At the r2SCAN+rVV10 level, a neutral N atom on Si's site in clean Si(001)-2×1, strained by +3.0% in its plane (2.51 nm² cell) (remark: a bare dimer is flat rather than buckled in some state; a structure isn't fully relaxed; includes a rearrangement of the surface; on this stretched face a flat dimer may be lower) shows an average distance from the nitrogen atom in the uppermost atomic layer to the host atoms bonded to it of 1.83 Å, a mean host–N bond length for substitutional N in the fourth atomic layer between the dimer rows of 1.85 Å and a mean N–host bond length in the fourth atomic layer (under a dimer row) of 1.83 Å.